Formula & Case & Method & Remark & Result \\
\hline
the reaction cyclo[C(C(C)(CH3))CHCHC(CH2)CHCH]* → cyclo[C(C(C)(CH3))CHCHC(CH)CHCH]* + H* on Ru(10-11) & - & optB88-vdW//rev-vdW-DF2 & the same calculation in rev-vdW-DF2 missed its lab check & activation barrier from the adsorbed reactant 0.60 eV \\
formation of cyclo[C(CCH)CCHCHCHCH]* and H* from cyclo[C(CCH)CHCHCHCHCH]* on the Mo(110) facet & - & r2SCAN+rVV10//rev-vdW-DF2 & the same calculation in rev-vdW-DF2 missed its lab check & activation barrier from the adsorbed reactant 1.07 eV; energy of the transition state relative to the gas-phase reactant -5.05 eV \\
the reaction Al(N(CH3)2)2I* → Al(N(CH3)2)2* + I* on Al-terminated θ-CuAl2(001) & - & r2SCAN+rVV10//rev-vdW-DF2 & the same calculation in rev-vdW-DF2 missed its lab check & activation barrier from the adsorbed reactant 0.83 eV; energy of the transition state relative to the gas-phase reactant -2.27 eV \\
the reaction WBr2* → WBr* + Br* on Si-terminated tetragonal WSi2(112) & - & optB88-vdW//rev-vdW-DF2 & the same calculation in rev-vdW-DF2 missed its lab check & activation barrier from the adsorbed reactant 0.37 eV \\
cleavage of chlorine from surface-bound SiClF, with SiF and Cl both staying adsorbed, on NbSi$_{2}$(10$\bar{1}$2) terminated by silicon & - & rev-vdW-DF2 & this method missed its lab check & activation barrier from the adsorbed reactant 0.20 eV \\
the reaction AlHI* → AlI* + H* on Al-terminated Al3Ta(110) & - & r2SCAN+rVV10//rev-vdW-DF2 & the same calculation in rev-vdW-DF2 missed its lab check; the top lies below the separated reactants or products & activation barrier from the adsorbed reactant 0.52 eV \\
reaction Ni(CH3N(CH3)CH2CHN(CH3)CH3)* → Ni* + CH3N(CH3)CH2CHN(CH3)CH3* on Ni-terminated δ-Ni2Si(100) (axes b < a < c) & - & rev-vdW-DF2 & this method missed its lab check & activation barrier from the adsorbed reactant 0.76 eV \\
O$_{2}$* dissociation to 2 O* on Si-terminated tetragonal MoSi$_{2}$(112) in the presence of preadsorbed oxygen (7.3 atoms/nm²) & simulation cell of 1.24 nm² in the surface plane & optB88-vdW//rev-vdW-DF2 & the same calculation in rev-vdW-DF2 missed its lab check on clean surfaces' barriers; the surface itself rearranges; the layer rearranges into a lower form than its reference; an adsorbed state may be short-lived; it may split as it lands; the layer has a lower arrangement that the search missed; counts from the reactant's rearranged layer; the top may be too high, as its layer is in a higher form than the reactant's; may include a further rebuilding of the surface & activation barrier from the adsorbed reactant 0.50 eV \\